r²SCAN predicts that chlorine azide (N3Cl) [No. 36] (at 1 GPa) (remark: doubtful) has a hole effective mass (harmonic mean over directions) of 6.245 m_e.
r²SCAN gives Sr4AsBr5 [No. 12] a hole effective mass (harmonic mean over directions) of 0.840 m_e, a GH of 10.79 GPa, a VRH-averaged elastic modulus E of 26.97 GPa, an isotropic Poisson ratio (VRH) of 0.249 and a longitudinal wave speed cL in a polycrystal of 2.940 km/s.
PBEsol predicts that Pb5S2SeTe2 [No. 107] (under biaxial strain of +2.4% in the (110) plane, other dimensions fixed) (remark: doubtful) has a hole effective mass (harmonic mean over directions) of 0.316 m_e.
LDA predicts that C6Cl4O2 [P21/c] (remark: doubtful) has a hole effective mass (harmonic mean over directions) of 2.354 m_e.
r2SCAN+D3(BJ) predicts that FeNb2S6 [No. 8] (uniaxially strained by +1.6% along [010]) (remark: doubtful) has a hole effective mass (harmonic mean over directions) of 2.178 m_e.
rev-vdW-DF2 predicts that COSe [No. 160] has a hole effective mass (harmonic mean over directions) of 2.288 m_e.
LDA predicts that Tl2SnCl6 [Fm-3m] (+1.5% biaxial strain in the (001) plane) (remark: doubtful) has a hole effective mass (harmonic mean over directions) of 0.751 m_e.
optPBE-vdW predicts that C16H6F4N2O2 [No. 14] (at 4 GPa) (remark: doubtful) has a hole effective mass (harmonic mean over directions) of 3.177 m_e.